First-principles data

- LuTaO4 (P2/c, no. 13): DFT (PBE) shortest distance between two atoms 1.892 Å